According to r2SCAN+rVV10, HgAgSe (C2/m) has a d_NN(Ag–Se) of 2.52 angstrom and a d_NN(Hg–Se) of 2.56 angstrom. At the r2SCAN level, SnSc2Y (Cmcm) shows a d_NN(Sc–Sn) of 3.09 angstrom and a d_NN(Y–Sn) of 3.20 angstrom. According to r2SCAN, V6NS2 (C2/m) has a d_NN(V–N) of 1.99 angstrom and a d_NN(V–S) of 2.35 angstrom. According to r2SCAN+rVV10, Rb5OBr (C2/c) has a d_NN(Rb–O) of 2.68 angstrom and a d_NN(Rb–Br) of 3.35 angstrom.